Within r²SCAN+rVV10, MgCr2ZrTe5 (C2/m) (remark: the magnetic order is undecided) is found to have a net magnetization of 0.88 Bohr magnetons per atom.
Within r²SCAN+U, AlMnO6Sc2 (P-6m2) (remark: the magnetic order is undecided) is found to have a net magnetization of 0.00 Bohr magnetons per atom.
Within r2SCAN, LiPS2Zr2 (P63/mmc) is found to have a net magnetization of 0.00 Bohr magnetons per atom.
Co6H5Ni6 (P-3m1) was studied in r2SCAN (remark: the magnetic order is undecided), where its net magnetization equals 0.70 Bohr magnetons per atom.
Fe7Mo3O18 (P42/mcm) was studied in r²SCAN+U (remark: the magnetic order is undecided), where its net magnetization equals 0.14 Bohr magnetons per atom.
Ac4Mn3NiO12 (R-3) was studied in r²SCAN+U, where its net magnetization equals 0.65 Bohr magnetons per atom.
Within r2SCAN, Mn3B (I-4) (remark: the magnetic order is undecided) is found to have a net magnetization of 0.00 Bohr magnetons per atom.
Within r²SCAN+rVV10, H2Na2Rh (I4/mmm) is found to have a net magnetization of 0.00 Bohr magnetons per atom.
Within r2SCAN, O2Y (I4/mmm) is found to have a net magnetization of 0.00 Bohr magnetons per atom.
GeSc2 (Pmma) was studied in r2SCAN (remark: the magnetic order is undecided), where its net magnetization equals 0.00 Bohr magnetons per atom.
Mn5Sn3Zr2 (Cm) was studied in r2SCAN (remark: the magnetic order is undecided), where its net magnetization equals 0.00 Bohr magnetons per atom.
Ca5Ge7O28TeZr3 (Pm) was studied in r2SCAN, where its net magnetization equals 0.00 Bohr magnetons per atom.
Within r2SCAN, Zn2InSbN4 (I-4) is found to have a net magnetization of 0.00 Bohr magnetons per atom.
CsCuFe2Se4 (Ccc2) was studied in r2SCAN, where its net magnetization equals 0.00 Bohr magnetons per atom.
Within r2SCAN, Na5Hf3Ti4Te14 (R-3m) (remark: the magnetic order is undecided) is found to have a net magnetization of 0.16 Bohr magnetons per atom.
Within r²SCAN+U, GeLi2Mn3O6 (P-31m) is found to have a net magnetization of 0.00 Bohr magnetons per atom.